Calculations on a C atom (in C7H8OSi; bonded to 3 H and O) of the adsorbed product of the step O-H* + O-SiPh(OMe)2* → (O)2SiPh(OMe)* + MeOH (earlier: SiPh(OMe)3 binds at O-H and loses OMe as MeOH) on a-SiO2 with OH coverage of 4.1 nm⁻² (coverage 0.69 per nm²) with HSE06 ΔSCF on r2SCAN+rVV10 geometries (remark: its lab check passed, but had no case like this; one small patch, and a learned potential made the glass; the surface is metastable, as it has a lower form; the product may have lower forms) yield an EB(C 1s) (adsorbate-free surface E_vac = 0, calibrated to one experimental line) of 292.35 eV.